{"compound": "Pt-Ni-Al compound PtNi2Al3", "space_group": "P-3m1, trigonal", "system": "(10-10)-oriented surface, 3.6 Å thick", "method": "TM", "work function [eV]": 4.32}
{"compound": "YSc4AlN6", "space_group": "Pmmm", "system": "Pb substituting for Sc (site 1 of 2), 1 in 8", "method": "PET-OMat-S (machine-learned potential)", "substitution energy [eV]": 6.44}
{"compound": "Ag4In4Se7Te", "space_group": "P1, triclinic", "method": "MS0", "remark": "doubtful: it includes the strain energy of another functional's geometry", "energy of formation [eV/atom]": -0.36}
{"compound": "Fe-Pt-Ni compound FePtNi2", "space_group": "I-4m2, tetragonal", "system": "Mo substitutional on Fe (Mo_Fe), 12.5% Mo doping", "method": "DFT-r2SCAN", "density of states within about 0.4 eV of the Fermi level [states/eV per atom]": 0.759, "spin polarisation near the Fermi level [%]": -57.01, "net spin moment of the cell [μB]": 35.59, "largest spin moment on one atom [μB]": 3.359}
{"compound": "S3Se4Sn4Te", "space_group": "R3m, rhombohedral", "system": "neutral Te-on-Sn antisite (Te_Sn) (next to 3 S and 3 Se), 24-atom simulation cell", "method": "PBEsol0+SOC", "computed widest gap near the Fermi level [eV]": 1.091, "computed gap between filled and empty levels [eV]": 1.091}
{"compound": "antiperovskite CFe3Zn", "system": "Au substitutional on Zn (Au_Zn), substitution level 1/8", "method": "MS1", "remark": "doubtful", "net spin moment of the cell [μB]": 51.65}
{"compound": "barium calcium sulfide (BaCaS2)", "space_group": "P63/mmc, hexagonal", "system": "(11-20)-oriented surface, 4.2 Å thick", "method": "DFT-PBEsol", "ionization energy [eV]": 4.00}
{"compound": "Mg3Sc3Rh2", "space_group": "P-62m", "system": "Lu substituting for Sc, 1 in 9", "method": "SevenNet-0 (machine-learned potential)", "substitution energy [eV]": 0.06}